Simulation summary

## NbTi3N4 [Cmmm]
PBEsol results
V/N: 9.6 Å³ per atom